Calculated properties

When the reaction Si2H6(g) → Si2H5* + H* (dissociative adsorption) at the two atoms of one dimer (bare Ge and bare Ge) on clean Ge(001)-(2×1) under −3.0% biaxial strain (surface supercell of 2.41 nm²) is calculated with r²SCAN+rVV10 (remark: this method missed its lab check on barriers), the forward reaction barrier from the adsorbed state is 0.51 eV, the relative energy of the transition state (zero = separated reactants) is -0.01 eV, the Ea,rev is 1.75 eV and the max(Ej − Ei) over all states i and later states j of the reaction path is 0.51 eV.
We ran HSE06-D3(BJ)//r²SCAN+rVV10 on the etch step (*O)SiF3 + H2O(g) → *OH + SiF3(OH)(g) (H2O breaking the last Si-O back bond) on α-cristobalite SiO2(101) surface with 4.9 single silanols/nm² (in-plane cell area of 1.63 nm²) (remark: r2SCAN+rVV10 missed its lab check on barriers) and found that its ΔE‡ relative to the adsorbed reactants is 1.30 eV, its transition state energy ETS referenced to the free reactants is 0.76 eV and its Ea,rev (from adsorbed products) is 1.07 eV.
When the etch step (*Si)2GeF2 + F(g) → (*Si)GeF3 + *Si• (F• breaking the Ge-Si back bond, from the Ge side; once the site has reacted with 1 F2) on Si0.5Ge0.5(100)-(2×1) slab with every dimer atom bonded to a single F (initial bond lengths at one Ge site: Ge–F 1.72 and 1.77 Å, Ge–Si 2.39 and 2.40 Å, cell area 1.22 nm²) is calculated with RPBE//r²SCAN+rVV10 (remark: r2SCAN+rVV10 missed its lab check on barriers; a barrierless path may exist; a lower path may exist; its electronic state is in doubt; one random arrangement of the alloy; semilocal DFT tends to lower or remove radicals' barriers; the etchant has already bound at the start; the path was followed in a higher electronic state; the saddle may be that of another motion), the activation energy referenced to the starting configuration of the path is 0.34 eV.
We ran ωB97M-V//r²SCAN+rVV10 on the reaction N-H* + Hf(OtBu)4 → N-Hf(OtBu)3* + tBuOH (Hf(OtBu)4 = tetrakis(tert-butoxo)hafnium) at a full inhibitor layer of acetylacetone (enol) (bound by Hacac + NH2* → C5H7O2* + NH3; 3.4 per nm²) on amorphous Si3N4 with surface densities of 4.3 NH2 and 4.3 NH per nm² (supercell area of 1.16 nm²) (remark: not checked against measurements; crowded by its periodic images; from a constrained structure, not a true saddle; its edge-sharing tetrahedra may be unusually reactive; one patch of a glass that a learned potential made; other bonds change too; the slab has a lower form) and found that its transition-state energy relative to the adsorbed state is 7.88 eV.